formula	space group	case	theory	remark	result
aqueous half-reaction [MoF4(H2O)2] + e⁻ ⇌ [MoF4(H2O)2]⁻	-	-	ωB97M-V/C-PCM//B3LYP-D4 with no outer waters and a literature proton hydration energy	the same calculation in ωB97M-V/SMD missed its lab check; a structure keeps a stray imaginary mode	standard electrode potential vs SHE -0.08 V
α-cristobalite SiO2(101) with 4.9 single silanols per nm²	-	reaction O-BCl2* + NH3 → O-BCl(NH2)* + HCl (co-reactant's ligand exchange; following O-H* + BCl3 → O-BCl2* + HCl; the grafted B is bonded to one O of the surface), 1.63 nm² cell	RPBE//r2SCAN+rVV10	r2SCAN+rVV10 missed its lab check on barriers	Ea from the adsorbed state 0.81 eV; transition state energy with respect to the isolated reactants -0.15 eV
Si(100)-(2×1), with one H on each dimer atom	-	MoCl5 adsorbed, 1.18 nm² cell	HSE06-D3(BJ)//r2SCAN+rVV10	not checked against measurements	ΔE_ads for the molecularly adsorbed state (negative = stable) -0.99 eV
CuAuSn	I4/mmm	-	HSE	not checked against measurements	areal ballistic conductance for transport normal to the (001) plane 0.528 ×10¹⁵ S/m²; areal ballistic conductance for transport normal to the (100) plane 0.771 ×10¹⁵ S/m²; areal ballistic conductance for transport normal to the (110) plane 0.745 ×10¹⁵ S/m²; areal ballistic conductance for transport normal to the (101) plane 0.771 ×10¹⁵ S/m²; areal ballistic conductance for transport normal to the (111) plane 0.747 ×10¹⁵ S/m²; ballistic conductance per area, mean over all planes 0.702 ×10¹⁵ S/m²
amorphous InGaZnO_x (In/Ga/Zn molar ratio 4/2/3)	-	O atom (bonded to 2 In and 1 Ga at 1.86 to 2.18 Å), sample 5, generated by quenching, no defect introduced	r2SCAN with semicore states	such values missed their lab check; a learned potential made the glass; the sign means little, as η is near 1	¹⁷O NMR quadrupolar coupling parameter C_Q 2.30 MHz
amorphous Si3N4 with 4.3×10¹⁴ cm⁻² NH2 and 4.3×10¹⁴ cm⁻² NH	-	reaction N-H* + Hf(NMe2)4 → N-Hf(NMe2)3* + HNMe2 (Hf(NMe2)4 = tetrakis(dimethylamido)hafnium) at a full inhibitor layer of 2,2,6,6-tetramethyl-3,5-heptanedione (enol) (bound by Hthd + NH2* → C11H19O2* + NH3; 1.7 per nm²), 1.16 nm² surface unit cell, gas-phase pressure of 10 Pa	transition-state theory on rev-vdW-DF2//r2SCAN+rVV10	not checked against measurements; from a constrained structure, not a true saddle; its edge-sharing tetrahedra may be unusually reactive; one patch of a glass that a learned potential made; the slab has a lower form; with estimated vibrations	Arrhenius activation energy of the reaction from the adsorbed state at 250 °C 6.35 eV; log10 of the rate constant from the adsorbed state in s⁻¹ at 250 °C -52.6; log10 of the reaction probability per surface collision at 250 °C -67.1
Ru(cyclo[CH2CHCHCHCHCH])* on Ru(0001)	-	-	RPBE//rev-vdW-DF2	the same calculation in rev-vdW-DF2 missed its lab check	formation energy E_f with respect to solid ruthenium and gaseous CH4 and H2 7.96 eV
non-crystalline In-Zn oxide of metal composition In:Zn = 5:1	-	11 O atoms (those within 4 Å of the defect) at interstitial H (charge -1; as H on metal; nearest metals Zn at 1.6 Å, In at 1.9 Å, In at 2.9 Å, Zn at 3.1 Å and In at 3.5 Å)	r²SCAN	not checked against measurements; a learned potential made the glass; usually not the lowest form at this charge; without the cell's charged background, about 0.2 eV higher per unit of positive charge	initial-state ⟨EB(defect) − EB(no defect)⟩ for the O 1s level of the same atoms -0.09 eV
t-ZrO2:Sr (P42/nmc) with 6.25% Sr on the cation sublattice and 3.12% charge-compensating V_O on the O sublattice	-	coherent with the (111) plane of the polar phase at -2% biaxial strain, in its own most stable orientation, one SQS supercell (Zr30Sr2O62)	GGA-PBEsol	not checked against measurements; the tetragonal cell is distorted, and is tetragonal only on average	shortest pseudocubic lattice parameter 5.107 Å; bpc (apc ≤ bpc ≤ cpc) 5.111 Å; longest cell edge in the pseudocubic setting 5.154 Å
the gas-phase reaction WF5(OMe) → WF5 + OMe	-	-	r2SCAN-D4//PBE0-D3(BJ)	not checked against measurements	bond dissociation enthalpy at 298 K 392.4 kJ mol⁻¹
aqueous cleavage of the Si-F bond of Si(OSiH3)2(OH)-F (a cluster model of fluorinated SiO2) by water	-	+3 explicit H2O, pure H2O, associative, not the lowest path found	ωB97M-V/C-PCM//B3LYP-D4	this method missed its lab check	ΔG‡(25 °C, largest rise from reactants or any earlier minimum) 86.8 kJ mol⁻¹
ZrO2:Ti (Pca2₁, Ti on 6.25% of cation sites)	-	coherent with the (111) plane of the polar phase at 0% biaxial strain, in its own most stable orientation, one SQS supercell (Zr30Ti2O64)	HSE06 on r2SCAN+rVV10 geometries	not checked against measurements	relative energy (polar Pca2_1 film = 0) 0.0 meV per formula unit
wurtzite AlN doped with 16.7% Sc on the cation sites, with the dopants aligned in continuous columns along the c axis	-	unstrained single-domain Al40Sc8N48 supercell	HSE	-	piezo coefficient d33 10.0 pm/V; piezo coefficient d31 -3.8 pm/V; piezo coefficient d15 -2.5 pm/V; thin-film piezoelectric coefficient d33,f along c, substrate-clamped 6.85 pm/V
clean NiSi(010) (Pnma setting, b the shortest axis)	-	Ge atom (bonded to 3 H, and to 2 Ni of the surface) of intact adsorbed GeH4, adsorption density 0.89 nm⁻²	RPBE ΔSCF on r2SCAN+rVV10 geometries	its lab check passed, but had no case like this; the thin slab distorts; the surface is metastable, as it has a lower form; partly dissociated, with a bond stretched by over 18%; a 3p hole stands in for the 3d one; at best metastable, as a reacted form is lower	Ge 3d5/2 core-electron binding energy (CEBE) from EF on a scale anchored to one measured line 29.94 eV
amorphous TiO2 with 4.1 OH/nm²	-	bis(ethylcyclopentadienyl)ruthenium adsorbed on a full inhibitor layer of pyridine (bound by pyridine + H* → C5H6N*; 1.4 per nm²), less one molecule per cell,, 1.46 nm² surface unit cell	transition-state theory on optB88-vdW//r2SCAN+rVV10	not checked against measurements; one patch of a glass that a learned potential made; with estimated vibrations	activation energy for molecular desorption from the Arrhenius equation at 250 °C 1.02 eV; log10 of the rate constant for non-dissociative desorption in s⁻¹ at 150 °C 6.0; log10 of the rate constant for non-dissociative desorption in s⁻¹ at 250 °C 8.4; log10 of the rate constant for non-dissociative desorption in s⁻¹ at 350 °C 9.9
gas-phase dissociation RuCpEt(CO)2⁻ → RuCp(CO)2 + C2H5⁻	-	-	ωB97M-V//ωB97X-D3(BJ)	not checked against measurements	dissociation energy D_0 2.54 eV